Simulation summary

Task: estimate the DFT-HSE06 result for a neutral B monovacancy (9-fold site) in MoMn2B4 in Immm (35-site supercell, all Δμ = 0 relative to the elemental phases) (remark: doubtful: it includes the strain energy of another functional's geometry).
Answer: ΔEf 1.00 eV

Q: What does DFT-PBEsol give for a neutral Sb monovacancy in K2NaSbO4 in I-4 (32-site supercell, all Δμ = 0 relative to the elemental phases)?
A: The ΔEf is 11.06 eV.

Task: estimate the DFT (LDA) result for a neutral Y monovacancy in YSc2N in R-3m (36-site supercell, all Δμ = 0 relative to the elemental phases) (remark: doubtful: it includes the strain energy of another functional's geometry).
Answer: ΔEf 1.32 eV

Q: What does r2SCAN+SOC give for a neutral W-on-Nb antisite in TaNb2W4Mo in Pmmm (32-site supercell, all Δμ = 0 relative to the elemental phases)?
A: The ΔEf is -0.02 eV.

Q: What does DFT-PBEsol give for a neutral Al-on-Fe antisite in La2FeAlO6 in R-3 (40-atom cell, from the pure elements) (remark: not the ground state)?
A: The ΔEf is -4.98 eV.

Task: estimate the DFT-HSE06 result for a neutral In monovacancy (site 1 of 2) in ordered YIn1.5Al1.5N4 in P-4 (32-site supercell, all Δμ = 0 relative to the elemental phases) (remark: doubtful: it includes the strain energy of another functional's geometry).
Answer: ΔEf 4.56 eV

Task: estimate the MACE-MPA-0 (machine-learned potential) result for a neutral O interstitial defect in ScPd6Sn2 in P-62m (27-site supercell, all Δμ = 0 relative to the elemental phases).
Answer: ΔEf -1.45 eV

Q: What does DFT-HSE06 give for a neutral As monovacancy in Hf6CuAs2 in P31m (27-site supercell, all Δμ = 0 relative to the elemental phases) (remark: doubtful: it includes the strain energy of another functional's geometry)?
A: The ΔEf is 4.95 eV.

Q: What does optB88-vdW give for a neutral Pt monovacancy in Zr3Pt4Sb4 in I-42m (33-site supercell, all Δμ = 0 relative to the elemental phases) (remark: doubtful: it includes the strain energy of another functional's geometry)?
A: The ΔEf is 2.07 eV.

Task: estimate the r2SCAN+SOC result for a neutral Rh monovacancy in RuRhAl12 in Amm2 (56-site supercell, all Δμ = 0 relative to the elemental phases) (remark: doubtful: it includes the strain energy of another functional's geometry).
Answer: ΔEf 3.83 eV

Task: estimate the mBEEF result for a neutral O monovacancy (site 2 of 7) in MgZn6O7 in Cm (28-site supercell, all Δμ = 0 relative to the elemental phases) (remark: doubtful: it includes the strain energy of another functional's geometry).
Answer: ΔEf 4.69 eV

Task: estimate the DFT-HSE06 result for a neutral S-on-Hf antisite in YAgHfS4 in Imma (28-atom cell, from the pure elements) (remark: doubtful: it includes the strain energy of another functional's geometry).
Answer: ΔEf 8.31 eV

Q: What does LAK give for a neutral Ga-on-Al antisite (site 3 of 3) in InGa3Al4As8 in C2 (32-atom cell, from the pure elements) (remark: doubtful: it includes the strain energy of another functional's geometry)?
A: The ΔEf is 0.21 eV.

Task: estimate the DFT-HSE06 result for a neutral S vacancy (site 1 of 2) in Zn4S3Te in P-4m2 (32-atom cell, from the pure elements) (remark: doubtful: it includes the strain energy of another functional's geometry).
Answer: ΔEf 3.73 eV

Q: What does PET-MAD-S 1.6 (machine-learned potential) give for neutral interstitial Ag in NiAuAgIn2 in P3m1 (30-site supercell, all Δμ = 0 relative to the elemental phases) (remark: doubtful: the cell, or its vacuum, may be too small for this result)?
A: The ΔEf is 0.00 eV.

Q: What does DFT-r2SCAN give for a neutral Si monovacancy (site 3 of 4) in CaY3Si8 in P-4m2 (24-site supercell, all Δμ = 0 relative to the elemental phases)?
A: The ΔEf is -0.47 eV.

Q: What does PET-OMat-S (machine-learned potential) give for a neutral Co vacancy in CoPt4 in I4/mmm (25-atom cell, Co-rich)?
A: The ΔEf is 1.39 eV.

Task: estimate the optB88-vdW result for neutral interstitial Ga in BaGa in P6_3/mmc (supercell of 24 atoms, under barium-rich conditions) (remark: doubtful: it includes the strain energy of another functional's geometry).
Answer: ΔEf 0.69 eV

Task: estimate the DFT-r2SCAN result for a neutral Ra-on-Zr antisite in Ra2ZrSnO6 in Fm-3m (40-site supercell, all Δμ = 0 relative to the elemental phases).
Answer: ΔEf 11.69 eV

Q: What does DFT (LDA) give for a neutral Sb monovacancy in Cu3SbSe4 in P-43m (32-site supercell, all Δμ = 0 relative to the elemental phases) (remark: doubtful: it includes the strain energy of another functional's geometry)?
A: The ΔEf is 2.10 eV.

Q: What does DFT-PBEsol give for a neutral La monovacancy (site 2 of 3) in La5Ti2O12 in C2/m (38-site supercell, all Δμ = 0 relative to the elemental phases)?
A: The ΔEf is 14.19 eV.

Q: What does DFT-PBEsol give for a neutral Au monovacancy in BaMg2Au2 in I4/mmm (25-site supercell, all Δμ = 0 relative to the elemental phases)?
A: The ΔEf is 1.63 eV.

Q: What does mBEEF give for a neutral O vacancy in rock-salt ZnO in Fm-3m (32-atom cell, Zn-rich) (remark: doubtful: it includes the strain energy of another functional's geometry)?
A: The ΔEf is 1.65 eV.

Task: estimate the DFT-r2SCAN result for a neutral Y monovacancy in K2YSbTe4 in P2/m (32-site supercell, all Δμ = 0 relative to the elemental phases).
Answer: ΔEf 7.38 eV

Task: estimate the DFT-HSE06 result for a neutral Li interstitial defect in Sc2GeSe4 in R3m (28-site supercell, all Δμ = 0 relative to the elemental phases) (remark: doubtful: it includes the strain energy of another functional's geometry).
Answer: ΔEf -1.53 eV

Task: estimate the r2SCAN+SOC result for a neutral Al interstitial in Sr3NiAl3Ge2 in P31m (27-atom cell, from the pure elements).
Answer: ΔEf 0.18 eV

Task: estimate the r2SCAN+rVV10 result for a neutral O monovacancy (2-fold site) in CsFeS2O8 in P-3 (36-site supercell, all Δμ = 0 relative to the elemental phases) (remark: not the ground state).
Answer: ΔEf 3.05 eV

Task: estimate the DFT-HSE06 result for neutral interstitial O in α-UH2O4 (56-site supercell, all Δμ = 0 relative to the elemental phases) (remark: doubtful: it includes the strain energy of another functional's geometry).
Answer: ΔEf 1.55 eV

Q: What does r2SCAN+D4 give for a neutral Li interstitial in BeHgZn2Te4 in I-4 (32-atom cell, from the pure elements)?
A: The ΔEf is 0.26 eV.

Task: estimate the WC result for a neutral Y-on-Zn antisite in YRuZn2 in I4/mmm (32-site supercell, all Δμ = 0 relative to the elemental phases) (remark: doubtful: it includes the strain energy of another functional's geometry).
Answer: ΔEf 1.04 eV

Q: What does r2SCAN+D4+SOC give for a neutral Se monovacancy (next to 1 Cd and 3 Hg) in Cd5HgS3Se3 in P3m1 (48-site supercell, all Δμ = 0 relative to the elemental phases) (remark: doubtful: it includes the strain energy of another functional's geometry)?
A: The ΔEf is 2.29 eV.

Q: What does DFT (LDA) give for a neutral Si-on-Cu antisite in ordered Ba0.5Ca0.5CuSi in P-3m1 (24-site supercell, all Δμ = 0 relative to the elemental phases) (remark: doubtful: it includes the strain energy of another functional's geometry)?
A: The ΔEf is -1.27 eV.